We ran r2SCAN on CsHf5N8Zr2 [R-3m] and found that its magnetization M is 0.0 μB per atom. When Ba3In2O4Y [P-421m] is calculated with r2SCAN, the magnetization M is 0.0 μB per atom. We ran r²SCAN+rVV10 on As33Ga38 [P31m] and found that its magnetization M is 0.0 μB per atom. When CaGe3La [Fmmm] is calculated with r2SCAN, the magnetization M is 0.0 μB per atom.